Within ωB97M-V//ωB97X-D3(BJ), gaseous MoCl5(OSiMe3) (name: pentachloro(trimethylsiloxo)molybdenum) is found to have a Mo 4d character of the excess-electron orbital in the relaxed anion of 60 %, a Cl 3p character of the excess-electron orbital in the relaxed anion of 37 % and an rms radius of the added electron's orbital at the anion equilibrium geometry of 1.8 Å.